Within HSE06, tetragonal Al2Co5Ni [I4/mmm] (remark: doubtful) is found to have an average volume per atom of 11.8 Å³ per atom.
Within SevenNet-0+D3(BJ) (machine-learned potential), Bi8Te3 [R-3m] (-1% uniaxial strain along [0001]) is found to have an average volume per atom of 34.0 Å³ per atom.